Computed values

formula & system & theory & remark & harmonic wavenumber of the band's lowest mode [cm-1] & harmonic wavenumber of the band's highest mode [cm-1] & harmonic wavenumber (as seen by a field normal to the surface) [cm-1] & harmonic wavenumber (as seen by a field parallel to the surface) [cm-1] \\
\hline
(101) surface of α-cristobalite SiO$_2$ with 4.9 Q³ silanols/nm² & band of the Si-O stretch of OH bonded to Si (mixed with the motion of the slab's own bonds; 2 modes per cell) at the reacting site before the step O-HfBr3* + NH3 → O-HfBr2(NH2)* + HBr (earlier: HfBr4 binds at O-H and loses Br as HBr), lateral cell size 1.6 nm² & r2SCAN+rVV10 & such values missed their lab check in r2SCAN+rVV10 & 962 & 988 & 965 & 980 \\